formula	space group	case	method	remark	result
Cu2ZnSiS4	Pc	-	r2SCAN	-	electronic permittivity by r2SCAN 6.73
Sm2Se2S	Cmcm, no. 63	-	HSE06	4f levels left out	calculated least direct gap 1.63 eV; calculated band gap with spin-orbit coupling 1.09 eV
KLiTe	P4/nmm, no. 129	(001) facet	r2SCAN	-	surface energy 0.16 J/m2
Sc2Ge2O7	P2_1/c, no. 14	(011) facet	r2SCAN	-	surface energy 1.00 J/m2
Al2Te5	C2/m, no. 12	-	r2SCAN+rVV10	-	net magnetic moment 0.00 μB/atom
La4Pd3Sn	Pmm2, no. 25	-	r2SCAN	-	volume 27.4 Å³/atom
La2N	R-3m, no. 166	(0001) facet	r2SCAN	-	surface energy 0.60 J/m2
La2MgGeO6	R-3	(11-20) surface	band alignment (HSE06, as a correction to r2SCAN)	-	barrier for electrons from GaN by HSE06 1.92 eV; barrier for holes from GaN by HSE06 1.00 eV; limiting barrier from GaN by HSE06 at the most stable face 1.00 eV